Computed values

Compound & Symmetry & Case & Theory & Remark & Result \\
\hline
NbW$_2$CN$_2$ & Cm & - & LDA & - & volume 10.2 Å³/atom \\
intermetallic ScPdAg & Fmm2 & - & r²SCAN+SOC & - & volume 17.6 Å³/atom \\
CaV2O6 & C2/m & +0.5% uniaxial strain along [001] & PBEsol & doubtful: two programs disagree under PBEsol & volume 15.0 Å³/atom \\
AlInWO6 & P312 & (10-10)-plane biaxial strain: +2% & HSE06 & - & calculated smallest direct gap 3.814 eV \\
intermetallic WCu$_5$ & R32 & - & PBEsol & - & energy of formation 0.34 eV/atom \\
SrTa2S6 & P-31m & - & HSE06 & - & energy of formation -1.28 eV/atom \\
CoAsS & Pmn2$_1$ & [010]–[001] shear strain: +1.2% & CHGNet 0.3.0 (machine-learned potential) & - & lowest optical phonon at the zone centre (negative if imaginary) 96.99 cm⁻¹ \\
CaSb2S3O & Cm & - & DD-r²SCANH & - & calculated smallest direct gap 2.572 eV \\
titanium nitride (Ti$_4$N$_3$) & I4/mmm & - & r2SCAN & - & resistivity from phonons at 300 K (in the basal plane) 38.21 μΩ cm; resistivity from phonons at 300 K (along c) 47.37 μΩ cm; electron-phonon coupling constant λ 0.592; electrons' mean free path at 300 K 4.007 nm \\
Ga3AlSb4 & Amm2 & +1.2% uniaxial strain along [001] & HSE06 & - & longest distance from Ga to its first shell of neighbours 2.668 Å; mean transverse strain -0.354 % \\
ZnMn$_4$S$_2$Te$_3$ & R3m & - & PET-OMat-S (machine-learned potential) & - & lowest optical phonon at the zone centre (negative if imaginary) 23.69 cm⁻¹ \\
cadmium mercury telluride (CdHg$_3$Te$_4$) & I$\bar{4}$2m & [001]–[110] shear strain: +2.25% & r2SCAN & - & mean distance to the nearest neighbour 2.839 Å; shortest distance from Cd to its first shell of neighbours 2.834 Å; longest distance from Cd to its first shell of neighbours 2.846 Å \\
titanium selenide (TiSe$_2$) & P6$_3$mc & - & PBEsol+DMFT & - & largest lasting moment of a d shell in the paramagnet 0.046 μB; largest instantaneous moment of a d shell 1.465 μB; mass enhancement of the quasiparticles 1.106 \\
MgSr2Zn & P4/mmm & - & HSE06 & - & bulk modulus 22 GPa \\
intermetallic Pt$_5$Al & P$\bar{6}$2m & - & HSE06 & - & calculated band gap 0.00 eV \\
NaLiAu$_2$Pb$_2$Te$_4$ & P2 & -3% [100] uniaxial strain & HSE06 & - & lowest optical phonon at the zone centre (negative if imaginary) 24.85 cm⁻¹ \\
ordered Al0.25In0.25Ga0.5OF & Amm2 & - & vdW-DF2 & - & volume 13.1 Å³/atom \\
K2Na2ZrSe4 & C2/m & - & PBEsol & doubtful & mean electron mass 0.58 m_e \\
Cs2K2BeBi2 & R-3m & - & r2SCAN & - & calculated band gap 0.83 eV \\
titanium copper indium nitride (Ti$_4$CuInN$_2$) & P$\bar{6}$m2 & - & PET-OMat-S (machine-learned potential) & - & energy of formation -1.02 eV/atom \\
CSi3 & P3m1 & - & r2SCAN & - & energy of formation 0.29 eV/atom \\
K2NaCuF6 & Fm-3m & - & SevenNet-0 (machine-learned potential) & - & lowest optical phonon at the zone centre (negative if imaginary) -34.42 cm⁻¹ \\
TiSe$_2$Br$_2$ & C2/m & lattice parameters set to ZrSe$_2$Br$_2$ values & HSE06+D3 & - & lowest optical phonon at the zone centre (negative if imaginary) 48.93 cm⁻¹ \\
AcBr$_2$I & Cmcm & [010] axis strained by +3%, remaining dimensions unchanged & HSE06 & - & calculated smallest direct gap 3.978 eV \\